With GGA-PBEsol, we obtain for orthorhombic Ga2AlN2P (No. 44) ((001) in-plane biaxial strain of +0.8%) a unit-cell edge length a of 3.412 Å, a unit cell dimension b of 10.22 Å, a lattice constant c of 4.740 Å, a theoretical density of 4.528 g/cm3, an average nearest-neighbor distance of 1.995 Å and a distance from phosphorus to the closest atom in its first coordination shell of 2.288 Å.